First-principles data

Within r²SCAN, MoCoNi intermetallic in No. 44 is found to have an occupation n_4d per Mo atom of 5.4, a barycentre of the filled part of the Mo 4d band referenced to the Fermi energy of -3.02 eV, an occupation n_3d per Co atom of 7.8, a barycentre of the filled part of the Co 3d band referenced to the Fermi energy of -2.23 eV, an occupation n_3d per Ni atom of 8.8 and a barycentre of the filled part of the Ni 3d band referenced to the Fermi energy of -2.18 eV.
BaZnIn intermetallic in No. 187 was studied in r²SCAN, where its occupation n_5p per Ba atom equals 6.0, its barycentre of the filled part of the Ba 5p band referenced to the Fermi energy equals -13.88 eV, its occupation n_3d per Zn atom equals 10, its barycentre of the filled part of the Zn 3d band referenced to the Fermi energy equals -7.32 eV, its occupation n_5s per In atom equals 1.6 and its barycentre of the filled part of the In 5s band referenced to the Fermi energy equals -5.21 eV.
Within r²SCAN, B8O in No. 6 is found to have an occupation n_2p per B atom of 2.1, a band center ε_2p − E_VBM of occupied B states of -4.50 eV, an occupation n_2p per O atom of 4.6 and a band center ε_2p − E_VBM of occupied O states of -7.26 eV.
C9H14AgN3O5 in No. 2 was studied in r²SCAN+rVV10, where its occupation n_4d per Ag atom equals 9.8, its band center ε_4d − E_VBM of occupied Ag states equals -2.35 eV, its occupation n_2p per C atom equals 2.7, its band center ε_2p − E_VBM of occupied C states equals -5.78 eV, its occupation n_2p per O atom equals 4.6 and its band center ε_2p − E_VBM of occupied O states equals -4.21 eV.
Within r²SCAN, TaNb4S8 in P63/mmc is found to have an occupation n_5d per Ta atom of 3.8, an occupation n_4d per Nb atom of 4.2, an occupation n_3p per S atom of 4.4 and a barycentre of the filled part of the S 3p band referenced to the Fermi energy of -4.20 eV.
Within r²SCAN, silver tetracyanoaurate (AgAu(CN)4) in No. 13 is found to have an occupation n_2p per N atom of 3.6 and a band center ε_2p − E_VBM of occupied N states of -3.50 eV.
manganese cobalt antimonide (MnCoSb) in No. 225 was studied in r²SCAN, where its occupation n_3d per Mn atom equals 5.6, its barycentre of the filled part of the Mn 3d band referenced to the Fermi energy equals -3.06 eV, its occupation n_3d per Co atom equals 8.1, its barycentre of the filled part of the Co 3d band referenced to the Fermi energy equals -2.03 eV, its occupation n_5s per Sb atom equals 1.7 and its barycentre of the filled part of the Sb 5s band referenced to the Fermi energy equals -10.36 eV.
C4H8CuN2O4 in No. 14 was studied in r²SCAN+rVV10, where its occupation n_2p per C atom equals 2.2, its band center ε_2p − E_VBM of occupied C states equals -6.30 eV, its occupation n_2p per O atom equals 4.7 and its band center ε_2p − E_VBM of occupied O states equals -4.07 eV.